* francium strontium bismuth antimonide (Fr2Sr2BiSb) (space group P4mm, No. 99): r2SCAN+rVV10 ⟨q_Bader⟩(Fr) 0.67 e, ⟨q_Bader⟩(Sr) 1.34 e, ⟨q_Bader⟩(Bi) -1.98 e, ⟨q_Bader⟩(Sb) -2.03 e
* TiAsSe4 (space group C2/m, No. 12): r2SCAN+rVV10 C11 32.7 GPa, C12 27.6 GPa, C13 28.6 GPa, C22 90.8 GPa, C23 28.5 GPa, C33 93.1 GPa
* scandium iridium carbide (Sc3IrC4) (space group C2/m, No. 12): DFT-r2SCAN Sc 3d orbital occupancy per atom 1.8, centroid of the occupied Sc 3d PDOS (EF = 0) -3.29 eV, Ir 5d orbital occupancy per atom 7.7, centroid of the occupied Ir 5d PDOS (EF = 0) -3.76 eV, C 2p orbital occupancy per atom 3.3, centroid of the occupied C 2p PDOS (EF = 0) -4.79 eV
* Pt2RhIn (space group I-4m2): DFT-r2SCAN maximum ρλ over the transport axes 10.4 ×10⁻¹⁶ Ω m², spin polarization P of the electric current 32 %
* strontium gallium molybdenum oxide (SrGaMoO5) (space group C2/c, No. 15): r2SCAN+U shifted to the HSE06 gap long-wavelength limit of the optical refractive index n∞ 2.26, ion-clamped dielectric constant 5.09, refractive index at a wavelength of 589 nm 1.78, optical birefringence (λ → ∞) 0.418, birefringence at 589 nm 1.224, energy at which direct absorption first reaches 1 per micrometre 1.64 eV
* ScCr2HfS6 (space group R3): DFT-r2SCAN calculated energy gap Eg in the insulating spin channel 1.94 eV
* francium mercury fluoride (Fr2HgF4) (space group I4/mmm, No. 139): r2SCAN + SOC spin splitting ΔEVB 0.00 meV, spin-splitting parameter α of the valence band 0.00 eV Å, energy separation of the spin-split conduction bands 0.00 meV, spin-splitting strength α in the conduction band 0.00 eV Å
* C4H9CuNO3 (space group P21/c): r2SCAN+rVV10 magnetic moment per atom 0.00 μB/atom
* intermetallic Ti2Ir3Zn2 (space group C2/m, No. 12): DFT-r2SCAN density of states at the Fermi level with spin-orbit coupling 0.47 per eV per atom, SOC-corrected cohesive energy 5.14 eV per atom
* Ti2Cr2AlC3 (space group P63/mmc): DFT-r2SCAN absolute value of the nuclear quadrupole coupling constant of chromium 5.22 MHz, highest Cr NQR frequency 2.66 MHz, aluminum electric field gradient (Vzz) -4.14 ×10²¹ V/m², EFG asymmetry (Al) 0.00, absolute value of the nuclear quadrupole coupling constant of aluminum 14.7 MHz, highest Al NQR frequency 4.41 MHz
* MnC2O4·2H2O (space group C2/c): r2SCAN+U+rVV10 C46 -1.7 GPa
* calcium gallium nitride (Ca3Ga3N5) (space group P-1, No. 2): DFT-HSE06 calculated energy band gap 2.92 eV